Computed values

According to HSE, interstitial boron in monoclinic HfO$_2$ (No. 14) (most stable geometry for each charge state) (remark: not checked against measurements) has a ΔE$_{form}$ at ε$_{vol}$ = -1.5% (hydrostatic), q = -1, E$_F$ at VBM of 81 meV, a ΔE$_{form}$ at ε$_{vol}$ = +1.5% (hydrostatic), q = -1, E$_F$ at VBM of -63 meV, a change in defect formation energy at -2% biaxial strain in the (001) plane for charge state -1, with the Fermi level at the VBM of 515 meV, a change in defect formation energy at +2% biaxial strain in the (001) plane for charge state -1, with the Fermi level at the VBM of -421 meV, a change in defect formation energy at -1% strain under uniaxial stress along [100], charge state -1, Fermi level at the VBM of 34 meV and a change in defect formation energy at +1% strain under uniaxial stress along [100], charge state -1, Fermi level at the VBM of -36 meV.